Simulation summary

Formula & Symmetry & Case & Theory & Result \\
\hline
Mg2AgSn2 & I41/amd, No. 141 & (001) slab, 10.5 Å film & DFT-PBEsol & density of states within about 0.2 eV of the Fermi level 0.397 states/eV per atom \\
Ag & R-3m & (11-20) surface, 4.3 Å film & WC & density of states within about 0.2 eV of the Fermi level 0.312 states/eV per atom \\
rock-salt HfC & Fm-3m, No. 225 & - & DFT-PBE & density of states within about 0.2 eV of the Fermi level 0.140 states/eV per atom \\
WVN2 & P-3m1, No. 164 & (10-10) slab, 7.3 Å film & WC & density of states within about 0.2 eV of the Fermi level 0.654 states/eV per atom \\
YAuPb & F-43m, No. 216 & (110) slab, 11.9 Å film & DFT-r2SCAN & density of states within about 0.2 eV of the Fermi level 0.375 states/eV per atom \\
MnP-type PtSi & - & (001) slab, 6.0 Å film & DFT-r2SCAN & density of states within about 0.2 eV of the Fermi level 0.500 states/eV per atom \\
HfTiN2 & P4/mmm & (110) surface, 8.8 Å film & rev-vdW-DF2 & density of states within about 0.2 eV of the Fermi level 0.524 states/eV per atom \\
TaTi2Se6 & C2/m, No. 12 & - & rev-vdW-DF2 & density of states within about 0.2 eV of the Fermi level 0.452 states/eV per atom \\
TiGeSi & Fdd2 & (110) surface, 6.4 Å film & DFT (LDA) & density of states within about 0.2 eV of the Fermi level 0.665 states/eV per atom \\
PtNi2 & I4/mmm, No. 139 & - & DFT-PBE & density of states within about 0.2 eV of the Fermi level 1.400 states/eV per atom; mean Fermi velocity 3.086 10⁵ m/s; spin polarisation near the Fermi level -67.28 %; largest spin moment on one atom 0.682 μB \\
SrAg2Si2 & I4/mmm, No. 139 & - & DFT-PBEsol & density of states within about 0.2 eV of the Fermi level 0.282 states/eV per atom \\
1T-NbS2 & - & atomically thin sheet, 3 layers & DFT-PBEsol & density of states within about 0.2 eV of the Fermi level 0.573 states/eV per atom \\